Calculated properties

Compound & Case & Method & Remark & Energy of reaction with all species adsorbed separately [eV] \\
\hline
ALD surface step N2H4* + Cl* → NH2NH* + HCl* on Mo(110) with 8.9 nm⁻² of preadsorbed Cl & surface cell area 1.12 nm² & r²SCAN+rVV10//rev-vdW-DF2 & not checked against measurements; the layer rearranges into a higher form than its reference, and a lower one may exist & 0.23 \\